First-principles data

formula & symmetry & functional & density of states at the Fermi level [per eV per atom] \\
\hline
BaPt3Al2 intermetallic & #191 & r²SCAN & 0.36 \\